La₇Pt₂Ge₂ in Imm2, #44
functional: DFT-r2SCAN
E_f: -0.85 eV/atom